First-principles data

With DFT (r2SCAN), we obtain for Zn10Ag2Y (space group Fmmm) a position of the reflectivity dip of 590 nm and a reflectivity at the dip wavelength of 61 %.
With DFT (r2SCAN), we obtain for Ag2Mg3Y3 (space group P-62m) a position of the reflectivity dip of 650 nm and a reflectivity at the dip wavelength of 59 %.
With DFT (r2SCAN), we obtain for CuPtTi (space group I4mm) a position of the reflectivity dip of 570 nm and a reflectivity at the dip wavelength of 43 %.
With DFT (r2SCAN), we obtain for CuZnAl2 (space group R-3m) a position of the reflectivity dip of 470 nm and a reflectivity at the dip wavelength of 72 %.
Calculations on Zn6AgNi5 (space group Cmmm) with DFT (r2SCAN) yield a position of the reflectivity dip of 410 nm and a reflectivity at the dip wavelength of 35 %.
Calculations on TcBe22 (space group Fd-3m) with DFT (r2SCAN) yield a position of the reflectivity dip of 600 nm and a reflectivity at the dip wavelength of 51 %.
With DFT (r2SCAN), we obtain for PdNi2Hf (space group P4/mmm) a position of the reflectivity dip of 440 nm and a reflectivity at the dip wavelength of 59 %.
Calculations on scandium monotelluride (space group P-6m2) with r²SCAN+rVV10 yield a position of the reflectivity dip of 670 nm and a reflectivity at the dip wavelength of 32 %.
With DFT (r2SCAN), we obtain for La2Cu3Au (space group Fmmm) a position of the reflectivity dip of 500 nm and a reflectivity at the dip wavelength of 38 %.
Calculations on MgSrSi2 (space group Pnma) with DFT (r2SCAN) yield a position of the reflectivity dip of 650 nm and a reflectivity at the dip wavelength of 41 %.
Calculations on RhNiNbTa (space group P4mm) with DFT (r2SCAN) yield a position of the reflectivity dip of 610 nm and a reflectivity at the dip wavelength of 56 %.
With DFT (r2SCAN), we obtain for Rh9WSc2 (space group P4/mmm) a position of the reflectivity dip of 440 nm and a reflectivity at the dip wavelength of 54 %.
With DFT (r2SCAN), we obtain for NiFeTi2 (space group Fm-3m) a position of the reflectivity dip of 460 nm and a reflectivity at the dip wavelength of 49 %.
With DFT (r2SCAN), we obtain for TlBa4Bi3O12 (space group C2/m) a position of the reflectivity dip of 610 nm and a reflectivity at the dip wavelength of 11 %.
Calculations on Sc3CoRu2Sn3 (space group P-62m) with DFT (r2SCAN) yield a position of the reflectivity dip of 530 nm and a reflectivity at the dip wavelength of 46 %.
Calculations on Au2AgPtSc4 (space group R-3m) with DFT (r2SCAN) yield a position of the reflectivity dip of 450 nm and a reflectivity at the dip wavelength of 27 %.